compound  space group  case  functional  remark  result
delafossite CoO₂Pd  R3̄m  -  MS2  -  density of states within about 0.2 eV of the Fermi level 0.113 states/eV per atom
GdGe₂MgPt  I4̄m2  -  PBEsol+SOC  -  density of states within about 0.2 eV of the Fermi level 0.327 states/eV per atom; largest spin moment on one atom 6.732 μB; largest orbital moment on one atom, in size 0.091 μB
Co₂Ge₂Si  P3̄m1  lattice parameters set to Co₂GaGe₂ values  DFT (r2SCAN)  -  density of states within about 0.2 eV of the Fermi level 0.493 states/eV per atom
In₈PbSn  C2/m  -  HSE12s  -  density of states within about 0.2 eV of the Fermi level 0.405 states/eV per atom
Al₂IrRh  Cmme  -  DFT (r2SCAN)  -  density of states within about 0.2 eV of the Fermi level 0.469 states/eV per atom
AlInTi₂  I4̄m2  -  mBEEF  -  density of states within about 0.2 eV of the Fermi level 0.465 states/eV per atom; mean Fermi velocity 2.684 10⁵ m/s
Fe₇MnN₂  I4/mmm  -  rev-vdW-DF2  not the ground state  density of states within about 0.2 eV of the Fermi level 1.165 states/eV per atom; spin polarisation near the Fermi level -30.39 %; largest spin moment on one atom 2.935 μB
In₃La₄Pt  Pmm2  -  DFT (LDA)  -  density of states within about 0.2 eV of the Fermi level 1.045 states/eV per atom
CMg₂Sc₆  Fm3̄m  lattice parameters set to Mg₂Sc₆O values  DFT (r2SCAN)  -  density of states within about 0.2 eV of the Fermi level 0.995 states/eV per atom
STeV  P3m1  lattice parameters set to SnSTe values  DFT (LDA)  -  density of states within about 0.2 eV of the Fermi level 0.894 states/eV per atom; spin polarisation near the Fermi level 77.41 %; largest spin moment on one atom 1.356 μB
NiSi₄Ti  R3̄m  -  r²SCAN+rVV10  -  density of states within about 0.2 eV of the Fermi level 0.321 states/eV per atom
AlNbPd₂  P4/mmm  under an applied pressure of 4 GPa  DFT (PBEsol)  -  density of states within about 0.2 eV of the Fermi level 0.579 states/eV per atom; mean Fermi velocity 4.781 10⁵ m/s
β-diniobium carbide  -  -  DFT (LDA)  -  density of states within about 0.2 eV of the Fermi level 0.476 states/eV per atom
Ag₃LaNi₂  P6/mmm  -  BLYP  -  density of states within about 0.2 eV of the Fermi level 0.429 states/eV per atom
InZn  I4₁/amd  lattice parameters set to InSn values  DFT (r2SCAN)  -  density of states within about 0.2 eV of the Fermi level 0.455 states/eV per atom; mean Fermi velocity 12.89 10⁵ m/s; Drude plasma energy (mean over directions) 8.905 eV; Drude plasma energy (in the basal plane) 9.248 eV; Drude plasma energy (along c) 8.175 eV; resistivity times mean free path, ρλ (mean over directions) 8.463 10⁻¹⁶ Ω m²
InSiTi₆  P6̄m2  -  WC  -  density of states within about 0.2 eV of the Fermi level 0.855 states/eV per atom
In3Ga2AsSb4  R3m  -  TPSS  -  density of states within about 0.2 eV of the Fermi level 0.036 states/eV per atom
Lu2GaTe  R-3m  -  HISS  -  density of states within about 0.2 eV of the Fermi level 0.278 states/eV per atom; mean Fermi velocity 7.509 10⁵ m/s
RhNi2Co3  P4/mmm  -  vdW-DF-cx  -  density of states within about 0.2 eV of the Fermi level 1.384 states/eV per atom; spin polarisation near the Fermi level -56.95 %; largest spin moment on one atom 1.712 μB
N₄Nb₂TiW  Pmm2  -  r²SCAN+SOC  -  density of states within about 0.2 eV of the Fermi level 0.173 states/eV per atom
CoIrSc₂  Fm3̄m  -  DFT (r2SCAN)  -  density of states within about 0.2 eV of the Fermi level 0.327 states/eV per atom; mean Fermi velocity 5.455 10⁵ m/s; spin polarisation near the Fermi level 10.71 %; largest spin moment on one atom 1.273 μB; Drude plasma energy (mean over directions) 4.244 eV; resistivity times mean free path, ρλ (mean over directions) 16.62 10⁻¹⁶ Ω m²
CuAu  P6/mmm  -  optB86b-vdW  -  density of states within about 0.2 eV of the Fermi level 0.318 states/eV per atom
GaNi₂Zn  Fm3̄m  -  AM05  -  density of states within about 0.2 eV of the Fermi level 0.537 states/eV per atom; mean Fermi velocity 5.947 10⁵ m/s
Ag₃BiSe₄  P4̄3m  -  DFT (LDA)  -  density of states within about 0.2 eV of the Fermi level 0.645 states/eV per atom